Simulation summary

crystal & symmetry & system & functional & remark & result \\
\hline
amorphous indium gallium zinc oxide with an atomic ratio of In:Ga:Zn = 2:1:2 & - & In atom (bonded to 5 O; 3.82 Å from the defect) at interstitial H (charge -1; as a hydroxyl; nearest metals Zn at 2.4 Å, Ga at 2.5 Å, Ga at 2.6 Å, In at 2.8 Å and Ga at 2.8 Å) & DFT (r2SCAN) & not checked against measurements; a learned potential made the glass; the structure isn't a minimum in HSE06; it may ionize in a larger cell; metals trap two of the electrons, and in HSE06 such forms are almost never as stable as charge +1; includes a lasting rearrangement of the glass; without the cell's charged background, about 0.2 eV higher per unit of positive charge; with the core hole its sign may differ & initial-state contribution to the In 1s binding energy shift from the average over In atoms in the defect-free film -0.13 eV; In 1s binding energy shift in the initial-state approximation, relative to the same atom without the defect 0.19 eV \\
CF2 adsorbed on amorphous Si2N2O with 1.7 NH2, 3.4 OH and 3.4 NH per nm² & - & coverage 0.85 per nm², reacted: its C on 1 N and 1 Si, inserted into a surface bond, and in the surface 1 Si-N bond opened & ωB97M-V//r2SCAN+rVV10 & not checked against measurements; one small patch, and a learned potential made the glass; the surface is metastable, as it has a lower form; other products may be lower & adsorption energy with surface reaction, referenced to the gas-phase molecule (exothermic negative) -2.26 eV \\
bare p(2×2) buckled-dimer (100) surface of silicon modified by adding 0.8 HCl per square nanometer & - & recoil ejection of SiCl from the surface, outward momentum normal to the surface imparted to the entire SiCl moiety, attached via 3 Si–Si bonds with its Si lying 1.94 Å beneath the topmost atom, 1.18 nm² simulation cell, 0 K & DFT (r2SCAN) & - & mean length of its Si-Si bonds to the surface (before the kick) 2.38 Å; Si-Cl bond length within the group (before the kick) 2.08 Å; net charge of the group from Bader analysis before the impulse -0.16 e \\
Pt2Sn3 & P63/mmc & at the r2SCAN equilibrium geometry & r2SCAN with spin–orbit coupling & - & G/A (ballistic) across (0001) 0.299 ×10¹⁵ S/m²; G/A (ballistic) across (10-10) 0.545 ×10¹⁵ S/m²; G/A (ballistic) across (11-20) 0.558 ×10¹⁵ S/m²; G/A (ballistic) across (10-11) 0.529 ×10¹⁵ S/m² \\
wurtzite ZnO & - & Sn at the Zn position neighboring Al at the Zn position (Sn_Zn–Al_Zn), charge +1, atom: Al with 4 O at 1.76 to 1.80 Å, part of the defect & HSE06 ΔSCF on r2SCAN geometries & such values missed their lab check, which had only other elements & Al 2p BE shift referenced to the aluminum-on-zinc defect with charge +1 -0.28 eV \\
hydrogen-passivated silicon (110) surface outside the reaction site & - & reaction SiH2Cl2(g) → SiHCl2* + H* (dissociative adsorption) at two bonded surface atoms (bare Ge and bare Ge), in-plane supercell area 1.25 nm² & RPBE//r2SCAN+rVV10 & not checked against measurements & E_ads of the unreacted molecule (negative = bound) 0.27 eV; energy change on going from the separated reactants to the product -0.82 eV \\
lone Ru adatom on the Ni-alloyed Ta(110) surface, with Ni in 25% of top-layer sites & - & - & transition-state theory on RPBE with PBEsol's prefactor & not checked against measurements; the added element's arrangement is assumed & adatom hop rate per path along the easy diffusion direction at 25 °C 0.00030 s⁻¹; adatom hop rate per path along the easy diffusion direction at 100 °C 0.49 s⁻¹; adatom hop rate per path along the easy diffusion direction at 250 °C 2300 s⁻¹; adatom hop rate per path along the easy diffusion direction at 400 °C 250000 s⁻¹ \\
rutile cell of 8 TiO2 formula units in which hafnium replaces 1 of the titanium atoms & - & coherent (110) epitaxy on MoO2, film symmetry Cm, indexed on the ideal rutile cell with a ≤ b & DFT (LDA) & the same calculation in r2SCAN+rVV10 missed its lab check; for one orientation of the dopants; the cell is polar, so this may be a frozen ferroelectric's response; r2SCAN+rVV10 missed a lab check of how strain shifts anatase's soft mode; undoped rutile TiO2 comes out much too soft & soft phonon frequency for polarization along a 188 1/cm; soft-mode wavenumber along b 188 1/cm; c-axis soft-mode frequency 129 1/cm; relative weight of the soft mode in the phonon part of the permittivity (E ∥ a) 0.56; fraction of the b-axis ionic permittivity due to the soft mode 0.56; Δε_soft/ε_ion along c 0.10 \\